{"compound": "cubic WZnSrBaO6", "space_group": "F-43m", "method": "DFT-HSE06", "remark": "without LO-TO splitting", "highest Γ-point phonon frequency [cm-1]": 862}
{"compound": "tetragonal silver manganese tin sulfide Ag2MnSnS4", "space_group": "I-4", "method": "r2SCAN, for one domain at 0 K", "magnitude of d33 along [001] [pC/N]": 0.0}
{"compound": "Pt3Se4", "space_group": "C2/m", "system": "(001) surface", "method": "r2SCAN+D4", "E_surf [J/m^2]": 0.2}
{"compound": "La2O2Se", "space_group": "P-3m1", "method": "DFT-r2SCAN", "shear modulus [GPa]": 50, "tensile modulus [GPa]": 129}
{"compound": "sulvanite NbCu3Te4", "space_group": "P-43m", "system": "temperature: 600, bands: hse06, carriers: holes, doping: 19", "method": "AMSET without the carriers' screening of phonons (r2SCAN's bands fitted to HSE06's, with spin-orbit coupling)", "S (AMSET, p = 10¹⁹ cm⁻³, T = 600 K) [μV/K]": 377}
{"compound": "In2Bi", "space_group": "P63/mmc", "system": "(11-20) surface", "method": "r2SCAN+rVV10", "work function Φ [eV]": 4.0}
{"compound": "tetragonal intermetallic Mn2Rh", "space_group": "I4/mmm", "method": "r2SCAN, harmonic", "softest optical mode frequency at the Γ point (r2SCAN, negative for an unstable mode) [cm-1]": 193, "highest zone-centre mode frequency from r²SCAN, neglecting LO–TO splitting [cm-1]": 263, "minimum r2SCAN phonon frequency at cell-doubling zone-boundary points (negative if imaginary) [cm-1]": 105, "frequency of the leading phonon instability in r²SCAN (negative, 0 if no mode is unstable) [cm-1]": 0, "max. phonon freq. (r2SCAN) [cm-1]": 263, "average phonon frequency (r2SCAN) [cm-1]": 182}
{"compound": "rhombohedral rubidium lutetium oxide RbLuO2", "space_group": "R-3m", "system": "temperature: 300", "method": "Boltzmann equation in PBEsol", "PBEsol-BTE ⟨κ_lat⟩ at 300 K [W/m-K]": 7.98, "PBEsol Boltzmann-transport lattice thermal conductivity κl along the lowest-κ direction at 300 K [W/m-K]": 4.47, "PBEsol-BTE phonon thermal conductivity anisotropy factor (maximum/minimum) at T = 300 K": 2.18, "mean relative phonon linewidth at 300 K (BTE, PBEsol) [%]": 2.06, "relative contribution of phonon coherences to the lattice thermal conductivity at 300 K (BTE, PBEsol) [%]": 1.87}
{"compound": "β-Hf", "system": "(411) surface", "method": "DFT-r2SCAN", "remark": "perhaps lowered by a distortion", "E_surf [J/m^2]": 1.7}
{"compound": "hexagonal intermetallic SrMgAg2", "space_group": "P63/mmc", "method": "DFT-r2SCAN", "shear modulus [GPa]": 17, "tensile modulus [GPa]": 45}
{"compound": "theta-Ni2Si", "space_group": "P63/mmc", "method": "DFT-r2SCAN", "total magnetic moment per atom [Bohr magnetons per atom]": 0.0}
{"compound": "tetragonal cesium telluride Cs5Te3", "space_group": "I4/m", "method": "G₀W₀@r2SCAN", "G0W0 Fermi surface complexity factor for holes": 0.7, "mh* (G0W0, lightest direction) [m_0]": 6.42, "one-shot GW effective mass of holes in the heaviest direction [m_0]": 11.39, "assured Nv*K* for holes from single-shot GW": 0.7, "assured hole DOS mass mdh from single-shot GW [m_0]": 4.28}